Calculated properties

r²SCAN gives a Sn_Ga center (site 1 of 2) in FeIr4ZnGa2 [P4/mmm, No. 123] (1 out of 8) a net spin magnetisation per cell of 18.12 μ_B and a max. atomic spin moment ms of 3.457 μ_B.
PET-MAD-S 1.6 (machine-learned potential) predicts that Bi substituting for Se (site 5 of 7) in Hf2Ta2Se7Te [Pm] (1 in 14) (remark: doubtful: it includes the strain energy of another functional's geometry) has an energy of substitution of 2.5 eV.
rev-vdW-DF2 gives Mg3AgCu2 [P4/mmm, No. 123] (remark: doubtful: it includes the strain energy of another functional's geometry) a ΔEf of -0.2 eV/atom.
rev-vdW-DF2 gives YPt2Al [R-3m, No. 166] a DOS within ~0.2 eV of EF of 0.479 states/eV per atom and an average Fermi velocity of 6.284 10⁵ m/s.